{"compound": "LuNiGe2", "space_group": "Cmcm", "method": "r2SCAN meta-GGA", "formation enthalpy [eV atom⁻¹]": -0.6}